Simulation summary

MoPt4 (I4/m), +2.4% biaxial strain in the (001) plane by PBEsol → V/N 15.3 Å³/atom
NbVRh6 (P-6m2) by HSE06 (remark: doubtful: it includes the strain energy of another functional's geometry) → heat of formation -0.57 eV/atom
Cd3PtGa3Ge2 (P-62m) by HSEsol (remark: doubtful) → DOS within ~0.2 eV of EF 0.278 states/eV per atom
Ti2Pt3S5Se5 (P3m1) by LDA → DOS within ~0.4 eV of EF 0.254 states/eV per atom
Ba4Mg3Zn (P4/mmm) by PBEsol → c33 27.96 GPa, c44 19.34 GPa, VRH Poisson's ratio 0.230, longitudinal wave velocity of the polycrystalline aggregate 3.058 km/s, polycrystalline shear wave velocity 1.811 km/s, Debye temperature from elastic wave velocities 179.1 K
Fe6NiPtN2 (P4/mmm), 33% unlike-species pairs, P4/mmm ordering by PBEsol+DMFT → max. long-lived d moment (PM state) 2.124 Bohr magnetons, maximum short-time (τ = 0) d-shell moment 2.546 Bohr magnetons, ratio of the quasiparticle effective mass to the band mass 4.298
TiCu2Pt (P4/mmm), keeping the TiRu2Pt lattice by PBEsol → total magnetic moment per atom 0.15 μ_B/atom
La2PdNiSn2 (P-6m2) by AM05 → V/N 23.3 Å³/atom
RuIr2Co2 (P-3m1), spins 120° spiral by vdW-DF2 → total magnetic moment per atom 0.00 μ_B/atom
LaCu2O4 (I4_1/a) by PBEsol → heat of formation -1.72 eV/atom
ZnSnH6 (R-3) by PET-MAD-S 1.6 (machine-learned potential) (remark: doubtful) → Voigt–Reuss–Hill shear modulus 30.43 GPa, Hill-averaged Young's modulus 77.04 GPa, c11 93.26 GPa, c12 30.81 GPa, c13 40.63 GPa, c33 83.05 GPa
Al8P2As4BiSb (I-42m) by PBEsol → V/N 24.0 Å³/atom
Sr2RuFeO6 (C2/m), -1% uniaxial deformation along [100] by r2SCAN → V/N 12.1 Å³/atom
In4BiS3 (I4/mmm), P = 3 GPa by PET-OMAD-S (machine-learned potential) → V/N 22.8 Å³/atom
ZrMo2O8 (C2/m) by HSE06+D3(BJ) → theoretical electronic band gap 4.32 eV
NiCu6 (Fmmm) by MACE-MPA-0 (machine-learned potential) (remark: without LO-TO splitting) → highest-frequency Γ mode without LO–TO splitting 256 cm^-1
MoWRh2Co4 (Amm2) by r2SCAN (remark: doubtful) → V/N 12.6 Å³/atom
Fe4Co2PdNi (Amm2) by PBEsol → unit cell dimension a 4.121 angstrom, cell length b 5.278 angstrom, unit-cell parameter c 8.501 angstrom, crystal density 9.095 g/cc, average nearest-neighbor distance ⟨dNN⟩ 2.460 angstrom
double perovskite La2FeCoO6 (R-3), -2.25% uniaxial deformation along [0001] by r2SCAN → unit cell dimension a 5.526 angstrom, unit-cell parameter c 12.89 angstrom, crystal density 7.141 g/cc, average nearest-neighbor distance ⟨dNN⟩ 2.030 angstrom, distance from lanthanum to the closest atom in its first coordination shell 2.438 angstrom, distance from lanthanum to the furthest atom in its first coordination sphere 2.718 angstrom
NbAu (P4/mmm), +2% biaxial strain in the (001) plane by HISS → theoretical electronic band gap 0.00 eV
Hf2ZnAl (Pmmm) by PBEsol → V/N 17.8 Å³/atom
Na2LiCoH6 (Fm-3m) by LDA → bulk modulus 49 GPa
Zr6AgSn (Pm-3) by r2SCAN → DOS within ~0.2 eV of EF 0.669 states/eV per atom, Voigt–Reuss–Hill shear modulus 57.94 GPa, Hill-averaged Young's modulus 147.0 GPa, c11 207.0 GPa, c12 55.26 GPa, c44 48.33 GPa
C8H4I2O2 (C2/c), keeping the C8H4Br2O2 lattice by HSE06+D3(BJ) → theoretical lowest direct band-gap energy E_dir 4.420 eV